Crystal & Space group & Functional & Plasma energy ħω_p [eV] & RMS Fermi velocity [×10⁵ m/s] & Interconnect figure of merit ρλ [×10⁻¹⁶ Ω m²] & Smallest intraband plasma frequency [eV] & Maximum plasma frequency [eV] & Product of bulk resistivity and mean free path (ρ0λ) along the optimal axis [×10⁻¹⁶ Ω m²] \\
\hline
AuSn2P & R3m, No. 160 & DFT (r2SCAN) & 6.66 & 11.0 & 12.7 & 6.25 & 7.41 & 10.6 \\
PdZn5 & Cmmm, No. 65 & DFT (r2SCAN) & 8.41 & 12.5 & 9.01 & 8.09 & 8.84 & 8.50 \\